Simulation summary

gas-phase oxidative addition Rh(hfac)(CO) + N2H4 → Rh(hfac)(NH2)2(CO), hfac: hexafluoroacetylacetonate by r2SCAN-D4//ωB97X-D3(BJ) (remark: the same calculation in ωB97M-V missed its lab check on activation energies; spin-contaminated) -> ΔH‡ (298 K, singlet path, vs. separated reactants) -29.8 kJ mol⁻¹
clean Al(111) surface, C atom (in C3H9Pt; bonded to 3 H and Pt; C-Pt 2.20 Å) of reacted Pt(MeCp)Me3 (split into C3H9Pt (on Al) and C6H7 (on Al)), 0.91 nm⁻² coverage by PBEsol ΔSCF on r2SCAN+rVV10 geometries (remark: its lab check passed, but had no case like this; other products may be lower) -> C 1s binding energy (referenced to the Fermi level, calibrated to one measured line) 283.95 eV
silicon (100)-(2×1) whose dimers each hold one OH and one hydrogen, with all OH on the same side of the row, etch step (*Si)2(*SiH)Si(OH) + HBr(g) → (*Si)2(*SiH)SiBr + H2O(g) (HBr replacing OH), 1.18 nm² surface cell by HSE06-D3(BJ)//r2SCAN+rVV10 (remark: r2SCAN+rVV10 missed its lab check on barriers; a higher saddle may lie on the way; the saddle covers only a later part of the step; the surface is metastable, as it has a lower form) -> intrinsic activation energy (relative to the adsorbed reactant) 0.47 eV
cubic InAl$_3$As$_4$ (P$\bar{4}$3m, no. 215), magnesium at an interstitial site, ordered alloy by DD-RSH-CAM (remark: a further charge may be stable; a lower state may be missing; the guest may have taken a host atom's site; this method missed its lab check) -> lowest value of q among the stable charge states 0.00 e
Cu(Me-amd) adsorbed on Al-terminated θ-CuAl2(001) precovered with 6.8 CH3 per nm², 1.46 nm² cell, Me-amd: N,N'-dimethylacetamidinate by rev-vdW-DF2 (remark: the surface itself rearranges; the layer rearranges into a higher form than its reference, and a lower one may exist) -> net QTAIM charge on the adsorbate -1.16 e, work function change upon adsorption, ΔΦ -0.80 eV, highest harmonic vibrational frequency of the adsorbate 3084 cm^-1
atomic F adsorbed on Si-terminated MnP-type RhSi(011) (axes b < a < c) precovered with 15.2 Si per nm², surface cell area 1.58 nm² by rev-vdW-DF2 (remark: this method missed its lab check on clean surfaces) -> chemisorption or physisorption energy (negative if bound) -5.48 eV, adsorption energy difference from the bare surface (positive if weaker) 0.01 eV
gas-phase dissociative ionization e⁻ + Ti(OMe)4(AsH3) → Ti(OMe)3(AsH3) + OCH3⁺ (rearranged) + 2 e⁻ by B2GP-PLYP-D3(BJ)//ωB97X-D3(BJ) (remark: not checked against measurements) -> 0 K thermochemical threshold energy 11.41 eV
P vacancy-H complex in the near-interface region of coherent In$_{0.5}$Ga$_{0.5}$As on (001) InP, 2.3 angstroms inside the InP from interface 1 by HISS (remark: one site in one model; not checked against measurements) -> energy cost of removing the bound H as a free atom with E$_F$ at the conduction band edge of In$_{0.5}$Ga$_{0.5}$As 2.49 eV
5-atom Ni cluster on the bare AlN(10$\bar{1}$0) surface, most stable structure located, not reacted with the substrate by rev-vdW-DF2 (remark: the same calculation in r2SCAN+rVV10 missed its lab check) -> energy gain per atom on clustering of isolated adatoms (positive if clustering is favourable) 0.80 eV, E_(N−1) + E$_1$ − E$_N$ (adsorbed clusters and isolated adatom) 1.21 eV
clean anatase TiO$_2$(101), C atom (bonded to 3 F and C; one of 2 alike) of intact adsorbed hexafluoroacetylacetone (enol), 0.86 nm⁻² coverage by r2SCAN ΔSCF on r2SCAN+rVV10 geometries (remark: not checked against measurements; at best metastable, as a reacted form is lower) -> core-level shift of C 1s with respect to the C bonded to 3 F and C in gaseous hexafluoroacetylacetone, averaged over 2 such atoms -1.36 eV, initial-state part of the C 1s shift (relative to C bonded to 3 F and C in gaseous Hhfac, a mean over 2 such atoms) -0.04 eV, final-state (screening) part of the C 1s shift (relative to C bonded to 3 F and C in gaseous Hhfac, a mean over 2 such atoms) -1.32 eV
the reaction Co(CH3CH(CH2)NC(CH3)NCH(CH3)CH3)(iPr-amd)* → Co(iPr-amd)* + CH3CH(CH2)NC(CH3)NCH(CH3)CH3* on Co(0001), iPr-amd: N,N'-diisopropylacetamidinate by harmonic transition-state theory on RPBE//rev-vdW-DF2 (remark: the barrier may be far too high, as the path may not begin at the reactant's lowest pose) -> log10 k$_{fwd}$ (s⁻¹) at 200 °C 13.0, log10 k$_{fwd}$ (s⁻¹) at 300 °C 13.1, log10 k$_{fwd}$ (s⁻¹) at 400 °C 13.1, lg(k$_{rev}$/s⁻¹) at 300 °C, site-normalised, unit coverages 6.4
β-Si3N4(0001) with 6.0 NH2 and 6.0 NH per nm², band of the Si-N stretch of NH2 bonded to Si (3 modes per cell) at the reacting site after the step N-H* + HfBr4 → N-HfBr3* + HBr, 1.5 nm² cell by rev-vdW-DF2 (remark: such values missed their lab check in r2SCAN+rVV10; the product may have lower forms; less sure, as it couples to atoms that were held) -> mean harmonic wavenumber weighted by IR intensity 829 cm^-1